Relaxed structures from a DFT study of the gas-phase ligand exchange CrO2Cl2 + AlH(CH3)2 → CrH(O)2Cl + Al(CH3)2Cl

They can include metastable forms and fragments. Learned potentials proposed many of the starting structures.

An intermediate (1 Al, 2 C, 2 Cl, 1 Cr, 7 H and 2 O atoms, singlet), relaxed in ωB97X-D3(BJ):
15
pbc="F F F"
Cr 1.008 1.254 -1.627
Cl 1.216 1.439 0.767
Cl 2.564 2.797 -1.562
O -0.063 1.888 -2.527
O 1.666 0.075 -2.351
Al -0.227 -0.242 0.628
C 0.663 -1.961 0.688
H 0.026 -2.761 0.275
H 0.908 -2.241 1.727
H 1.605 -1.949 0.117
C -2.02 0.276 1.15
H -2.776 -0.418 0.748
H -2.121 0.266 2.249
H -2.27 1.291 0.804
H -0.178 0.287 -1.085
